Simulation summary

YAgGe (P6̄2m); GGA-PBEsol; elastic constant C33 160.0 GPa; elastic constant C44 70.63 GPa; Poisson's ratio (Hill average) 0.249; longitudinal speed of sound in a polycrystal 4.813 km/s; transverse speed of sound in a polycrystal 2.781 km/s; elastic Debye temperature 338.9 K
CuInCr4S8 (F-43m); GGA-PBE (remark: doubtful); density of states within about 0.4 eV of the Fermi level 0.091 states/eV per atom; spin polarisation near the Fermi level 45.89 %
InGaAl2N4 (Pm); revPBE+D3; calculated smallest direct gap 1.623 eV
Y₂PCl₂F (Pmmm); PET-MAD-S 1.6 (machine-learned potential); volume 25 Å³/atom
Si2N2O (Cmc21); PBE0@PBE; calculated smallest direct gap 7.143 eV
Ni3Al4 (C2/m), +2% uniaxial strain along [010], other dimensions held; GGA-PBEsol; density of states within about 0.2 eV of the Fermi level 0.505 states/eV per atom; energy relative to the unstrained cell 2.748 meV/atom; uniaxial stress, positive in tension 3.218 GPa
VPtNi (C2/c); SevenNet-0 (machine-learned potential) (remark: without LO-TO splitting); highest zone-center phonon 245 cm-1
Nd2CuO4 (I4/mmm), +0.75% biaxial strain in the (001) plane; GGA-PBEsol; strain normal to the (001) plane -0.444 %
Hf₂Zr₂CN₃ (R3m), ε_[0001] = +2%, uniaxial; PET-OMat-S (machine-learned potential); volume 12 Å³/atom
NaFeO₂ (R3̄m), magnetic ordering: ferromagnetic; GGA-PBEsol; calculated band gap 0.0 eV
TiYAl₂O₆ (P4/mmm); GGA-PBE; density 4.811 g/cm³; mean distance to the nearest neighbour 1.986 Å; lattice constant a 5.193 Å; lattice constant c 3.670 Å; mean distance from the Ti site to its 12 nearest neighbours 2.586 Å
AlTiO₃ (P3m1), at 4.5 GPa; HSE; largest spin moment on one atom 0.840 μB
GeTi₂O₆ (C2); SevenNet-l3i5 (machine-learned potential); formation energy -2.6 eV/atom
Pt3In7 (Im-3m); revTPSS (remark: doubtful); density of states within about 0.4 eV of the Fermi level 0.280 states/eV per atom
Mn₂ZrSnO₆ (R3); MACE-MPA-0 (machine-learned potential); volume 13 Å³/atom
PdCoNi₂ (F4̄3m); GGA-PBEsol; lowest optical phonon at the zone centre (negative if imaginary) 174.4 cm⁻¹
GaAlP₂ (R3m), same cell size and shape as InAlP₂; PET-OMat-S (machine-learned potential); lowest optical phonon at the zone centre (negative if imaginary) 101.6 cm⁻¹
Y3Sc2GaN6 (P3m1); PET-OMat-S (machine-learned potential); elastic constant C44 77.83 GPa; Poisson's ratio (Hill average) 0.293; longitudinal speed of sound in a polycrystal 7.085 km/s; transverse speed of sound in a polycrystal 3.832 km/s; elastic Debye temperature 544.2 K
TiMoN (I4₁md), (001) plane strained biaxially by -0.8%; GGA-PBE; density of states within about 0.2 eV of the Fermi level 0.902 states/eV per atom; energy relative to the unstrained cell 2.089 meV/atom; mean in-plane stress, positive in tension -3.123 GPa
kieserite-type H₂CoSeO₅; GGA-PBE (remark: doubtful); hole mass (harmonic mean over directions) 4.580 m_e
wurtzite AlAs, (0001) plane strained biaxially by -3%; GGA-PBEsol; strain normal to the (0001) plane 1.572 %
Cd₂Bi₂O₇ (Fd3̄m), same cell size and shape as Cd₂Sb₂O₇; DFT-LDA; calculated band gap 0.0 eV
Au₃Cu₅Sn₈ (Pm), +3% strain along the [001] axis, no transverse cell relaxation; GGA-PBEsol; density of states within about 0.4 eV of the Fermi level 0.337 states/eV per atom; energy relative to the unstrained cell 9.024 meV/atom; uniaxial stress, positive in tension 4.515 GPa
DySnPBr (R3m); r²SCAN+rVV10; magnetic moment 1.1 μB/atom
AgCu₂Al (P6̄m2); GGA-PBEsol; volume 14 Å³/atom
HfGeO₄ (R3̄m), same cell size and shape as HfTiO₄; revTPSS; calculated smallest direct gap 1.818 eV
Pd₈In₂Se (P4/mmm), strained +6.75% in shear between [100] and [001]; LAK; density of states within about 0.4 eV of the Fermi level 0.311 states/eV per atom
VBr₂ (P3̄m1), same cell size and shape as VI₂; r²SCANh; largest spin moment on one atom 2.706 μB
NbHfGa₆ (C2/m); PET-MAD-S 1.6 (machine-learned potential) (remark: without LO-TO splitting); highest zone-center phonon 239 cm-1
YGaAl₂N₄ (Pmm2); GGA-PBEsol; density 5.404 g/cm³; mean distance to the nearest neighbour 2.045 Å; lattice constant a 3.052 Å; lattice constant b 4.354 Å; lattice constant c 6.212 Å; mean distance from the Ga site to its 6 nearest neighbours 2.250 Å
Ge₂Si₅C₅ (Cm), at 16 GPa; MS2 (remark: doubtful: the cells may differ in a second way, such as a distortion that only some of them made, so their differences needn't come from the stated change); density of states within about 0.4 eV of the Fermi level 0.237 states/eV per atom
LuScAl2O6 (P21/c); GGA-PBE; volume 11 Å³/atom